First-principles data

InGaZnO4 (amorphous, quench rate = 3 K/ps), O vacancy (charge +1; the missing O was bonded to 1 In, 1 Ga and 2 Zn; nearest metals Ga at 1.6 Å, In at 2.1 Å, Zn at 2.5 Å, Zn at 2.5 Å and Zn at 3.7 Å) | HSE06 (remark: not checked against measurements; a learned potential made the glass) | energy measured from the midpoint of the two neighbouring charge states' energies (never thermodynamically stable if positive) 0.56 eV
methylated amorphous SiO2 (a model of SiOCH), with 2.8 Si-CH3 and 1.4 OH per nm², reaction O-H* + Ru(EtCp)2 → O-Ru(EtCp)* + EtCpH (Ru(EtCp)2 = bis(ethylcyclopentadienyl)ruthenium), 1.45 nm² cell, gas at 10 Pa | transition-state theory on optB88-vdW//r²SCAN+rVV10 (remark: not checked against measurements; one patch of a glass that a learned potential made; the slab may have a lower form) | −kB d ln k_des/d(1/T) of the gaseous product at 250 °C 1.59 eV | log10[k_des(product) (s⁻¹)] at 250 °C 3.9